Formula & Space group & Functional & Result \\
\hline
Ga₄Zn₃NiCa₂ & P4̄m2, No. 115 & r²SCAN & unscreened plasma energy of free electrons 5.83 eV; least unscreened plasma energy over polarisations 4.59 eV; lowest plasmon 13.29 eV; plasmonic quality −ε1/ε2 at 633 nm 0.83; sunlight absorbed by an opaque piece 33 %; daylight through a 10 nm film 32 % \\
ZnCu₁₂Ge₃ & P4/mmm, No. 123 & r²SCAN & volume 12.2 Å³ per atom \\
B2 YAu & Pm-3m & r²SCAN & interband ε2 (3 eV) 6.5; interband ε2 (5 eV) 6.9 \\
C₁₄H₁₀Cl₂N₂O & P1̄, No. 2 & r2SCAN+rVV10 & electrons per atom (filled shells, C 2p) 2.7; band centre from the valence band top (filled shells, C 2p) -4.73 eV; electrons per atom (filled shells, H 1s) 0.6; band centre from the valence band top (filled shells, H 1s) -5.89 eV; electrons per atom (filled shells, O 2p) 4.7; band centre from the valence band top (filled shells, O 2p) -2.99 eV \\
V₂H & I4₁/amd, No. 141 & r²SCAN & reflectance (450 nm) 56 %; reflectance (550 nm) 55 %; reflectance (633 nm) 55 %; reflectance (650 nm) 55 % \\
AlCr2Se4 & Fd-3m & r²SCAN & interband ε2 (0.5 eV) 24; interband ε2 (0.75 eV) 9.0; interband ε2 (1 eV) 2.2; interband ε2 (1.25 eV) 0.40; interband ε2 (1.5 eV) 1.9; interband ε2 (2 eV) 3.9 \\
Li2ZnS2 & P3m1 & r2SCAN + spin-orbit coupling & r2SCAN gap with the coupling 2.76 eV \\
Al₄InAgTe₈ & C2, No. 5 & r2SCAN+rVV10 & mean electron effective mass 0.26 electron masses \\
Ga₂MnF₆ & C2/c, No. 15 & r2SCAN+U & mean Bader charge (Mn) 1.69 e; mean Bader charge (Ga) 1.49 e; mean Bader charge (F) -0.78 e \\
Al₃Ir₂Ca₂ & C2/m, No. 12 & r²SCAN & volume 19.9 Å³ per atom \\
C₉H₂₄Cl₂N₂O & P1̄, No. 2 & r2SCAN+rVV10 & electrons per atom (filled shells, N 2p) 3.7; band centre from the valence band top (filled shells, N 2p) -6.76 eV; electrons per atom (filled shells, Cl 3p) 5.7; band centre from the valence band top (filled shells, Cl 3p) -0.31 eV \\
Ga₂Mo₂C & P6₃/mmc, No. 194 & r²SCAN & permittivity at 633 nm (ε1) 13; permittivity at 633 nm (ε2) 26 \\
PdNi₁₅Sb₄ & P4/mmm, No. 123 & r²SCAN & volume 12.4 Å³ per atom \\
Sn₄Mn₄Sm₃ & Immm, No. 71 & r²SCAN & nearest neighbours (Mn–Sn) 2.74 Å; nearest neighbours (Sm–Sn) 3.22 Å \\
EuOHAt & Pnma, No. 62 & r²SCAN & quadrupole coupling size (O) 7.81 MHz; highest NQR line (O) 2.34 MHz; field gradient Vzz (H) 4.40 ×10²¹ V/m²; field gradient's asymmetry (H) 0.01; quadrupole coupling size (H) 0.304 MHz; highest NQR line (H) 0.229 MHz \\
ScZrNiRu & F-43m & r²SCAN & volume 16.5 Å³ per atom \\
In₂Ir₂Co₂MnTi & P4̄m2, No. 115 & r²SCAN & site moments (Ti) -0.42 μB; site moments (Mn) 3.66 μB; site moments (Co) 1.43 μB; site moments (Ir) 0.06 μB \\
Y₂K₂Sb₂S₉ & Pba2, No. 32 & r²SCAN & electrons per atom (filled shells, S 3p) 4.6; band centre from the valence band top (filled shells, S 3p) -2.74 eV \\
AlZn₆PtBa₂ & R3̄m, No. 166 & r²SCAN & mean Bader basin volume (Ba) 29.0 Å³; mean Bader basin volume (Pt) 27.0 Å³; mean Bader basin volume (Zn) 20.2 Å³; mean Bader basin volume (Al) 19.4 Å³ \\
TiCr₂S₄ & Cm, No. 8 & r²SCAN & net magnetic moment 0.00 μB per atom \\
Sn₂GaLa₈ & C2/m, No. 12 & r²SCAN & states at Fermi level with spin-orbit coupling 1.00 per eV per atom \\
MnSrBaS₃ & Cmcm, No. 63 & r²SCAN & mean field temperature 189 K; Curie Weiss temperature -245 K; magnon bandwidth 23 meV; fastest magnon speed 14 km/s; slowest magnon speed 1.3 km/s \\
BiPd₁₅Y₄ & P4/mmm, No. 123 & r²SCAN & mean interband ε2 from 800 to 2500 nm 23 \\
ZnCuIrTi & I4̄m2, No. 119 & r²SCAN & shear modulus 59.0 GPa; Young's modulus 161 GPa; Poisson ratio 0.36; density 11.2 g/cm³; hydrostatic bulk modulus 189 GPa; universal anisotropy index 2.1 \\